Crystal	Space group	Method	Result
CsGdZnTeSe2	Cmcm, No. 63	r2SCAN+rVV10	electron density of states mass 20 m_e; effective density of conduction states at 300 K 2.3e+21 per cm³; distance to the next conduction band of its spin 0.00 eV; hole mass 0.53 m_e; hole density of states mass 0.90 m_e; effective density of valence states at 300 K 2.1e+19 per cm³
orthorhombic Nd2S3	-	r²SCAN	electron mass (along c) 0.39 m_e; electron mass (along b) 0.41 m_e; electron mass (along a) 0.43 m_e
Sc4Ge3	I-43d	r²SCAN	quadrupole coupling size (Ge) 27.0 MHz; highest NQR line (Ge) 4.50 MHz
Y2PtAu	Amm2, No. 38	r²SCAN	states at the Fermi level 0.57 per eV per atom
SrI2·2H2O	C2/c, No. 15	r²SCAN	calculated least direct gap with spin-orbit coupling 3.90 eV
Na2MgMnCl6	R3, No. 146	HSE06	sizes of the largest moments within atomic spheres (Mn) 4.50 μB
Mn3SnO8	P63mc	HSE06	calculated band gap 3.35 eV
PdPtSi	Pnma, No. 62	r²SCAN	plasma frequency 3.39 eV; rms Fermi velocity 5.83 ×10⁵ m/s; resistivity times mean free path 26.6 ×10⁻¹⁶ Ω m²; lowest plasma frequency 2.69 eV; highest plasma frequency 3.71 eV; resistivity times mean free path along best axis 21.3 ×10⁻¹⁶ Ω m²